Computed values

compound	space group	system	theory	remark	result
amorphous gallium zinc oxide with an atomic Ga:Zn ratio of 1:5	-	Zn atom (with a share of the trapped electrons; neighbours O at 1.89, 1.97 and 2.18 Å; nearest metal Zn at 2.40 Å; 2.2 Å from the defect) at an O vacancy holding one H (charge -1; as H on metal; the missing O was bonded to 1 Ga and 3 Zn; nearest metals Zn at 1.6 Å, Zn at 2.2 Å, Zn at 2.2 Å, Ga at 2.3 Å and Zn at 3.3 Å)	r²SCAN	a learned potential made the glass; it may ionize in a larger cell; metals trap two of the electrons, and in HSE06 such forms are almost never as stable as charge +1	gain of s electrons in the atom's sphere (relative to the same atom without the defect) 0.08
amorphous Ga-Zn oxide (Ga:Zn = 5:1)	-	Ga atom (with a share of the trapped electrons; neighbours O at 1.92, 1.92, 2.11 and 2.27 Å; nearest metal Ga at 2.43 Å; 1.69 Å from the defect) at an O vacancy holding one H (charge -1; as H on metal; the missing O was bonded to 3 Ga and 1 Zn; nearest metals Ga at 1.6 Å, Ga at 1.7 Å, Ga at 2.3 Å, Zn at 2.6 Å and Ga at 3.4 Å)	LAK on r2SCAN geometries	such values missed their lab check; a learned potential made the glass; metals trap two of the electrons	quadrupole coupling C_Q of ⁷¹Ga -29.1 MHz; field-gradient asymmetry η 0.80
the aqueous cleavage of the Si-O bond of SiF-O at a corner of the prism Si6O9, on the edge between its two triangles, whose other corners bear H (a cluster model of SiO2) by water (helped by H3PO4)	-	3 further explicit waters, etchant at 1 mol/L, associative path	ωB97M-V/SMD//B3LYP-D4	this method missed its lab check	Gibbs energy of the reactant complex relative to the separated reactants (25 °C) 31.0 kJ/mol; Gibbs energy of the first transition state relative to the separated reactants (Si-O forms, 25 °C) 54.2 kJ/mol; Gibbs energy of the first intermediate relative to the separated reactants (adduct, 25 °C) 48.9 kJ/mol; Gibbs energy of the second transition state relative to the separated reactants (H transfer, 25 °C) 56.4 kJ/mol; Gibbs energy of the second intermediate relative to the separated reactants (adduct, 25 °C) 49.3 kJ/mol; Gibbs energy of the third transition state relative to the separated reactants (Si-O breaks and 2 H transfers, 25 °C) 71.6 kJ/mol
diamond cubic Si	Fd-3m	Sn_Si–Te_Si center, charge +1, spin 1/2, about C3v symmetry, nucleus: Sn with 3 Si at 2.51 to 2.52 Å and 1 Te at 2.83 Å, part of the defect, 4.35 Å from the atom with the most spin	PBEsol on HSE06 geometries	probably depends on the cell's size; the isotropic part lacks core polarization	isotropic ¹¹⁹Sn hyperfine coupling a -9.66 MHz; axial ¹¹⁹Sn hyperfine coupling b (A∥ = a + 2b) -30.8 MHz
transition state of the gas-phase reaction Ru(cyclo[CHCHCHCHN])(EtCp) + C6H5OH → Ru(OC6H5)(cyclo[CHCHCHCHN]) + EtCpH	-	singlet path; second reactant: a molecular model of a phenolic hydroxyl; surface modeled: an oxidised carbon mask, or a resist; EtCpH: 1-ethylcyclopentadiene	ωB97X-D3(BJ)	-	Ru-C distance (breaking bond) 2.17 Å; Ru-C Mayer bond order (breaking bond) 1.34; H-O distance (breaking bond) 1.24 Å; H-O Mayer bond order (breaking bond) 0.38; Ru-O distance (forming bond) 2.10 Å; Ru-O Mayer bond order (forming bond) 0.38
gas-phase protonolysis TS for MoI4 + HCl → MoClI3 + HI	-	triplet pathway	ωB97X-D3(BJ)	-	H-I distance (forming bond) 2.00 Å; H-I Mayer bond order (forming bond) 0.37
hexagonal Al1 N1 Ti2	P63/mmc	bound Cl–vacancy pair, with the vacancy on the Al site,, Cl adjacent to 3 Ti, relative to the defect-free crystal and gas-phase Cl2, pure Al as reservoir for the removed Al	RPBE on rescaled r2SCAN geometries	not checked against measurements	solution energy (without zero-point energy) 1.74 eV; solution energy (with zero-point energy from r2SCAN) 1.77 eV
reaction SiF3-SiH2SiH3 + HF2⁻ (Si-Si cleavage, aqueous, Si cluster model)	-	3 added explicit waters, c(etchant) = 1 mol/L, along the associative path	ωB97M-V/C-PCM//B3LYP-D4	this method missed its lab check; the change with temperature is unreliable	log10 of the Eyring rate per bond in s⁻¹ (80 °C, 1 mol/L of etchant) 4.0
GeSe (amorphous)	-	reaction Ge-Ge + NH3 → Ge-NH2 + H-Ge of one molecule with one Ge-Ge bond, at one 2.5 Å bond picked for a low transition state, with the attacked Ge bonded to 4 Ge, and the leaving Ge to 3 Se and 1 Ge at angles of 92°, 93° and 148° to the bond	PBE0-D3(BJ) on r2SCAN+rVV10 geometries	a learned potential made the glass; a higher saddle may lie on the way	computed gap of the cell at Γ (at the transition state) 2.00 eV
single Re atom on freestanding 1T-PtSe2 monolayer with two Se vacancies at nearest sites on opposite faces	-	at its final position after adsorption	r2SCAN+rVV10	this method missed its lab check	distance from the sheet's mid-plane 1.25 Å
amorphous In-Ga-Zn-O (In:Ga:Zn = 3:2:1)	-	O atom (of a hydroxyl; neighbours Zn at 2.05 Å (which has 5 O), In at 2.16 Å (6 O), In at 2.63 Å (6 O); H at 0.975 Å; 0.97 Å from the defect) at interstitial H (charge +1; as a hydroxyl; nearest metals Zn at 2.4 Å, Ga at 2.5 Å, In at 2.6 Å, In at 2.9 Å and Ga at 3.0 Å), broadened by 1 eV, energy scale aligned to the experimental peak of ZnO	LAK with a full core hole on r2SCAN geometries	such values missed their lab check; a learned potential made the glass	onset of the O K-edge absorption (where the cross-section reaches 0.25 Mb) 533.30 eV; centroid of the O K-edge absorption (over 528 to 548 eV) 539.23 eV; peak energy of the O K-edge absorption (1st of 2 peaks) 535.6 eV; peak energy of the O K-edge absorption (2nd of 2 peaks) 539.0 eV
gas-phase dissociation BCl3(PMe3) → BCl3 + PMe3	-	-	CCSD(T)//ωB97X-D3(BJ)	not checked against measurements	bond dissociation energy at 0 K 1.28 eV
H interstitial in amorphous In-Sn-Zn-O (In:Sn:Zn = 3:1:2)	-	mean over 4 sites with 1 In + 1 Sn + 1 Zn around the hydroxyl's O, Fermi level at the conduction band minimum, against ½H2	HSE06	a learned potential made the glass; not checked against measurements	formation energy (charge +1) -1.07 eV
bare hexagonal La2O3(0001)	-	etch step *OH + *OH → *O + H2O(g) (H2O forming from OH and a neighbouring OH; once the site has reacted with 2 HBr), simulation box with 1.20 nm² in-plane area	HSE06-D3(BJ)//r2SCAN+rVV10	not checked against measurements; a higher saddle may lie on the way; includes a rearrangement after desorption; the initial surface may have a lower form	overall barrier (largest rise from any state to a later one, desorption included) 1.58 eV
amorphous In-Ga oxide (In:Ga = 2:1)	-	O atom (bonded to 4 In; 3.49 Å from the defect) at an O vacancy holding two H (charge 0; as two H on metals; the missing O was bonded to 2 In and 1 Ga; nearest metals Ga at 1.9 Å, In at 2.0 Å, In at 2.1 Å, In at 3.4 Å and In at 3.8 Å)	LAK on r2SCAN geometries	such values missed their lab check; a learned potential made the glass; the structure isn't a minimum in HSE06; includes a lasting rearrangement of the glass	quadrupole coupling C_Q of ¹⁷O 2.17 MHz
wurtzite ZnO	-	N_O–S_O center, charge 0, spin 1/2, about Cs symmetry, nucleus: O with 4 Zn at 1.96 to 1.98 Å, 6.26 Å from the atom with the most spin, mean of 2 alike	r2SCAN on HSE06 geometries	-	quadrupole coupling eQVzz/h of ¹⁷O -0.69 MHz; net spin on the atom (in its Voronoi cell) 0.009 electrons